{"compound": "ScRh2In", "space_group": "Fm-3m", "method": "DFT (LDA)", "remark": "without LO-TO splitting", "maximum zone-center phonon frequency (no LO-TO splitting) [cm^-1]": 239}